Task: estimate the HSE06 ΔSCF on r²SCAN+rVV10 geometries result for a surface Ge atom (bonded to 3 Ge, and to Ga of the adsorbate; 0.2 Å below the adsorbate-free surface's top heavy atom; one of 2 alike) beside reacted GaEt3 (split into C4H10Ga (on Ge) and C2H5 (on Ge)) on bare Ge(100) in the p(2×2) buckled-dimer reconstruction (coverage 0.78 × 10¹⁴ cm⁻²) (remark: its lab check passed, but had no case like this; a 3p hole stands in for the 3d one; other products may be lower).
Answer: binding energy Eb of the germanium 3d5/2 level with respect to the vacuum level of the surface without adsorbates (calibrated to one measured line) 33.25 eV and EB(Ge 3d5/2) − EB(substrate Ge 3d5/2) -0.57 eV